First-principles data

With r²SCAN+rVV10, we obtain for BaMgP in P4/nmm an average Bader volume of Ba of 43.4 Å^3, an average Bader volume of Mg of 6.2 Å^3 and an average Bader volume of P of 40.3 Å^3.

With r2SCAN, we obtain for Nb₁₄ZnSn in P4/mmm a nearest-neighbour Nb–Nb distance of 2.80 Å, a NN Nb–Zn separation of 2.86 Å and a NN Nb–Sn separation of 2.93 Å.

Calculations on Ga5Al in Cmmm with r2SCAN yield a plasma frequency ωp of 11.43 eV, a vF,rms of 15.8 ×10⁵ m/s, a ρλ of 6.20 ×10⁻¹⁶ Ω m², a minimum plasma energy ħω_p of 10.91 eV, a largest principal plasma frequency of 11.96 eV and a resistivity scaling figure of merit ρλ for the best axis of 5.66 ×10⁻¹⁶ Ω m².

Calculations on Cu₆NbO₈ in I422 with HSE06 yield a theoretical Eg (direct) of 0.89 eV.

With r2SCAN, we obtain for Li4Pd2TlGe in P-4m2 a reflectance at a wavelength of 450 nm of 42 %, a reflectance at a wavelength of 550 nm of 78 %, a reflectance at a wavelength of 633 nm of 86 % and a reflectance at a wavelength of 650 nm of 87 %.

Calculations on La₄RhAg₃ in P4/mmm with r2SCAN yield a perceptual lightness L* of 76, an a* (CIELAB colour) of -7, a yellowness (b*) of 3 and a chroma (C*ab) of 8.

Calculations on TaSb in P4/nmm with r²SCAN+rVV10 yield a resistivity × MFP, worst axis of 36.8 ×10⁻¹⁶ Ω m².

Calculations on TiCrRh₆ in P4/mmm with r2SCAN yield a volume per atom of 13.8 A^3/atom.

Calculations on Ca5Ga2N4 in Cmce with r2SCAN yield an average Bader volume of Ca of 14.1 Å^3, an average Bader volume of Ga of 20.3 Å^3 and an average Bader volume of N of 18.6 Å^3.

With r²SCAN+U shifted to the HSE06 gap, we obtain for NaLiUBr₆ in P3̄1c a direct optical absorption onset E_onset at 1 μm⁻¹ of 3.89 eV, a theoretical offset of the absorption onset above the band gap of 0.76 eV, a direct optical absorption onset E_onset at 10 μm⁻¹ of 4.54 eV, a linear absorption coefficient (direct transitions, 589 nm) of 0.00 per μm and an ideal solar cell efficiency η (thickness L = 0.5 μm, direct absorption) of 0.8 %.

With r2SCAN, we obtain for RbMn₃FeO₈ in Cm an average spin moment per Fe atom including induced moments of 4.74 μ_B.

Calculations on Tl₂SmP₂S₇ in C2/c with HSE06 (remark: 4f levels left out) yield a theoretical Eg (direct) of 3.11 eV, a theoretical band gap with SOC of 3.04 eV and a theoretical minimum direct band gap with spin-orbit coupling of 3.06 eV.

Calculations on Na₃Ca₂WO₆ in C2/m with r²SCAN+U yield an average Bader charge of Na of 0.87 e, an average Bader charge of Ca of 1.53 e, an average Bader charge of W of 2.78 e and an average Bader charge of O of -1.41 e.

Calculations on Sm3Rh4Ge13 in Pm-3n with r2SCAN yield an average Bader volume of Sm of 17.5 Å^3, an average Bader volume of Rh of 18.1 Å^3 and an average Bader volume of Ge of 18.6 Å^3.

Calculations on BaMg₄Ge₃ in P4/mmm with r2SCAN yield a perceptual lightness L* of 76, an a* (CIELAB colour) of -1, a yellowness (b*) of -5 and a chroma (C*ab) of 5.

Calculations on YPtSi2 in Immm with r2SCAN yield an elastic constant C44 of 97.2 GPa, an elastic constant C55 of 58.9 GPa and an elastic constant C66 of 76.9 GPa.

With r²SCAN+rVV10, we obtain for PuBi in Fm-3m a bare Drude plasma energy of 1.43 eV, a first (lowest) plasmon energy of 10.59 eV, a solar absorptivity of the opaque material of 59 %, a visible light transmission (VLT) through a 10 nm film of 41 % and an average imaginary part of the interband relative permittivity (800–2500 nm) of 16.

Calculations on SrPdAl₅ in P4/mmm with r2SCAN yield an absorptive part of the interband relative permittivity at 3 eV of 15 and an absorptive part of the interband relative permittivity at 5 eV of 5.8.

Calculations on YNi₂Sn₂ in I4/mmm with r2SCAN yield a perceptual lightness L* of 69, an a* (CIELAB colour) of -5, a yellowness (b*) of 0.00 and a chroma (C*ab) of 5.

Calculations on PdZrSe₂ in P2₁/c with r²SCAN+rVV10 yield a CB effective mass mn* within the layers of 0.80 mₑ, a density of states effective mass for electrons of 1.7 mₑ, a NC (300 K) of 5.6e+19 cm^-3, a CB1–CB2 separation of 0.35 eV, an effective hole mass of 0.67 mₑ and a hole effective mass parallel to the layers of 0.64 mₑ.

Calculations on LaYbZn₂ in Fm3̄m with r2SCAN yield a number of electrons in occupied 4f states per Yb atom of 13.8, a barycentre of the filled part of the Yb 4f band referenced to the Fermi energy of -0.37 eV, a number of electrons in occupied 3d states per Zn atom of 9.9 and a barycentre of the filled part of the Zn 3d band referenced to the Fermi energy of -7.26 eV.

With r2SCAN, we obtain for CaAu2Zn2 in I4/mmm a ΔHf of -0.55 eV per atom.

Calculations on C₁₁H₁₀N₂O₃ in P2₁/m with r²SCAN+rVV10 yield an average Bader charge of C of 0.49 e, an average Bader charge of H of 0.10 e, an average Bader charge of O of -1.24 e and an average Bader charge of N of -1.35 e.

With r2SCAN, we obtain for ordered Ba₀.₃₇₅Ca₀.₆₂₅ in P4mm a volume per atom of 51.3 A^3/atom.